First-principles data

Cs3LaTm2Se6 [C2/m, #12] by r2SCAN+rVV10 → electron mass (along b) 0.47 m_e, electron mass (at 6° from a) 0.48 m_e, electron mass (at 6° from the normal to the ab plane) 0.57 m_e
TlIrIO6 [P312, #149] by r²SCAN → electron mass (in the ab plane) 3.9 m_e
dysprosium chromate (DyCrO4) [I4122, #98] by r2SCAN+U → electron mass (in the ab plane) 7.0 m_e, electron mass (along c) 2.2 m_e
Eu3NbO7 [P-1] by r²SCAN → electron mass (at 6° from c) 33 m_e, electron mass (at 20° from [1−10]) 42 m_e